When PbTiO3 (P4mm) is measured, the Young's modulus is 81 GPa (298 K). Within DFT-r2SCAN, macedonite (lead(II) titanate) is found to have a shear modulus of 44 GPa and an elastic modulus (E) of 110 GPa.

Cu3Mg2SbO6 [R-3c] was studied in a fit to the RPA's screening (on r2SCAN's bands), where its screening wavenumber equals 1.35 Å⁻¹.

Within AMSET without the carriers' screening of phonons (r2SCAN's bands fitted to HSE06's, with spin-orbit coupling), rhombohedral CdAlSbSe [R3m] is found to have a ratio of POP to total scattering rate for holes in the pristine crystal at T = 900 K of 90 %, an AMSET p-type PF_best/PF_worst at 900 K and the optimal doping for the best axis of 6.3, a doping-optimised p-type AMSET power factor along the most favourable axis at 900 K of 15.3 μW/(cm K²), an AMSET electrical conductivity at 900 K for a hole concentration of 10¹⁹ cm⁻³ of 37 S/cm and a hole drift mobility μ computed using AMSET at a carrier density of 10¹⁹ cm⁻³ and 900 K of 23 cm²/(V s).

Within DFT-r2SCAN, rhombohedral Cu₃Mn₃Te₈ [R3̄m] is found to have a maximum local magnetic moment of 3.84 μB, a magnetisation μ0M of 0.33 T, a magnitude of the spin polarisation of the Fermi-level density of states of 21 % and an energy advantage of parallel spin alignment over the best alternative arrangement of 34 meV per magnetic atom.

hexagonal YZnSn [P6₃/mmc] was studied in r2SCAN+rVV10, where its density ρ equals 6.76 g/cc, its E_compound − E_competing phases equals 81 meV/atom, its atomization energy per atom equals 3.79 eV/atom and its density of states at the Fermi level equals 0.42 per eV per atom.

Within derived from Berry phases under strain for piezoelectricity (r2SCAN+U, with HSE06's ε∞), tetragonal MgFe₃Cr₈O₁₆ [P4̄m2] is found to have a sensor FOM (clamped thin film) of 1.3 GV/m.

tetragonal Cu₂BeGeS₄ [I4̄2m] was studied in ensemble Monte Carlo (on r2SCAN's valleys corrected by HSE06), where its electron drift velocity vd at E = 100 kV/cm equals 0.88 10⁷ cm/s.

hexagonal antiperovskite Ba₃SbN [P6₃/mmc] was studied in BSE on r2SCAN, where its N K-edge XLD equals 0.96 Mb and its BSE core-exciton binding energy of the first N K-edge peak equals -0.8 eV.

Within DFT-r2SCAN, the (110) surface of orthorhombic V₃TcB₄ [Pmm2] is found to have a surface energy γ of 3.04 J m-2.

rhombohedral Li₂Ga₇ [R3m] (temperature: 300) was studied in Boltzmann equation in the hybrid HSE06 (remark: k-mesh untested), where its directionally averaged HSE06 κL at room temperature equals 1.41 W/m-K, its LTC in the most thermally resistive direction at room temperature from the phonon Boltzmann equation at the HSE06 level equals 1.40 W/m-K and its ratio of maximum to minimum directional lattice thermal conductivity at room temperature from the Boltzmann transport equation with HSE06 equals 1.01.

Within r2SCAN+U, monoclinic Sr₂FeAl₃O₈ [P2₁] is found to have a bulk modulus B of 77 GPa.

Within r2SCAN, with independent particles, tetragonal Zr₄InSn₇ [I4̄m2] is found to have a thin-film extinction coefficient (k) at λ = 193 nm of 2.77, a film refractive index at 193 nm of 1.02 and a thickness giving an optical density (OD) of 3 at a wavelength of 193 nm of 40 nm.